Simulation summary

HSE predicts that Be_Mg in MgC₂ in No. 136 (dopant: Be, 25%) (remark: doubtful: the cell's symmetry or starting geometry may have kept it from a lower structure) has a calculated maximum bandgap in the neighbourhood of the Fermi energy of 3.560 eV and a calculated energy gap between occupied and unoccupied states of 3.560 eV.